With optB88-vdW, we obtain for a free-standing 2D crystal of ordered InTe$_{0.5}$Se$_{0.5}$ (space group Cm) (1-layer) (remark: doubtful) an ionization energy of 5.7 eV.
Calculations on the (110) face of Ti$_4$AgCu (space group P4/mmm) (8.2 Å thick film) with optB88-vdW (remark: doubtful: it includes the strain energy of another functional's geometry) yield a surface energy of 2.1 J/m².
Calculations on InGaPSb (space group P3m1) with DFT-PBE yield a lattice constant a of 4.295 Å and a lattice constant c of 21.21 Å.
With MACE-MPA-0 (machine-learned potential), we obtain for Ta$_2$MoCo (space group Fm$\bar{3}$m) a shear modulus (Hill average) of 90.98 GPa, a Young's modulus (Hill average) of 242.6 GPa, an elastic constant C11 of 369.2 GPa, an elastic constant C12 of 179.9 GPa, an elastic constant C44 of 88.61 GPa and a Poisson's ratio (Hill average) of 0.334.
With DFT (LDA), we obtain for bismuth on the lead site (next to 6 Mg and 6 Pb) in MgPb$_2$ (space group P$\bar{6}$m2) (substitution level 1/16) a substitution energy of 0.1 eV.
Calculations on the (111) face of Ru$_2$P (space group Fm$\bar{3}$m) (12.7 Å thick film) with DFT (r2SCAN) yield a mean distance to the nearest neighbour of 2.372 Å, a distance between the film's outermost nuclei of 10.95 Å and a shortest distance between two atoms of 2.369 Å.
With LAK, we obtain for a neutral P vacancy in chalcopyrite ZnGeP2 (space group I-42d) (32-atom cell) a net spin moment of the cell of 1 μB and a largest spin moment on one atom of 0.152 μB.
With DFT (LDA), we obtain for the (110) face of chalcopyrite CdGeAs$_2$ (space group I$\bar{4}$2d) (6.3 Å thick film) an ionization energy of 5.3 eV.
With DFT (LDA), we obtain for AlIn$_2$GaN$_4$ (space group Cm) a hole mass (harmonic mean over directions) of 0.307 m_e and an energy of mixing from In3GaN4 and Al3GaN4 in the Cm structure of 38.08 meV/atom.
Calculations on the (100) face of ordered PtGe$_{0.5}$Si$_{0.5}$ (space group Pmn2$_1$) (7.3 Å thick film) with PET-OMat-S (machine-learned potential) yield a surface energy of 1.2 J/m².
With hybrid DFT (HSE06), we obtain for a free-standing 2D crystal of SnGeBi$_4$Te$_8$ (space group C2/m) (2 ML) a calculated smallest direct gap of 0.932 eV.
With DFT-PBEsol, we obtain for In2Ga2MgCdO8 (space group Cm) an electron effective mass of 0.20 electron masses.